{"compound": "N on the shared Ge/Si sublattice at the interface of NiSi₀.₅Ge₀.₅(010) with Si₀.₅Ge₀.₅(001)", "system": "sheet concentration of 1.62×10¹⁴ atoms/cm²", "method": "HSE06", "remark": "another sort of site lies lower; a lone dopant may differ; an idealized interface; the same calculation in r2SCAN failed its lab check", "ΔE (substituting for Ge in bulk Si₀.₅Ge₀.₅, relative to the main interface site) [eV]": 1.81, "energy to move the dopant from the main interface site to the Ge site in the third atomic layer of Si₀.₅Ge₀.₅ [eV]": 1.12, "energy with respect to the main interfacial site when replacing germanium in the first atomic layer of Si₀.₅Ge₀.₅ [eV]": 0.00, "interstitial site energy at the interface, referenced to the main interface site [eV]": -0.38, "energy difference between the Si-substitutional interface site and the main interface site (former minus latter) [eV]": 0.06, "ΔE (substituting for Ge in bulk NiSi₀.₅Ge₀.₅, relative to the main interface site) [eV]": 3.03}